First-principles data

We ran r²SCAN+rVV10 on the reaction Mo(CO)6 → MoC6O6(NH2)* (in which the surface's Si-N bond parts, with what it took from the surface in brackets) at a full inhibitor layer of 1,2,4-triazole (bound by triazole + NH2* → C2H2N3* + NH3; 3.4 per nm²), less one molecule per cell, on amorphous Si3N4 with 4.3 NH2 and 4.3 NH per nm² (1.16 nm² cell) (remark: one patch of a glass that a learned potential made; the slab has a lower form) and found that its interatomic distance between the reacting oxygen and silicon atoms at the transition state is 2.19 angstrom, its interatomic distance between the reacting carbon and nitrogen atoms at the transition state is 1.49 angstrom and its interatomic distance between the reacting silicon and nitrogen atoms at the transition state is 1.95 angstrom.